Computed values

At the PET-OMat-S (machine-learned potential) level, GeSiO4 (I41md) (+2.25% uniaxial strain along [001], other dimensions held) shows an energy relative to the unstrained structure of 7.783 meV atom⁻¹ and an axial stress under uniaxial loading (tensile positive) of 12.14 GPa.